Formula, Symmetry, System, Theory, K0 [GPa]
Na2SrPbBr6, R3, -, PET-OMAD-S (machine-learned potential), 19
LuYPd4Al2, P-6m2, -, PBEsol, 121
BiInHgSe, R3m, -, PET-OMAD-S (machine-learned potential), 38
cadmium diarsenide (CdAs2), I4_122, at 3 GPa, PET-OMAD-S (machine-learned potential), 57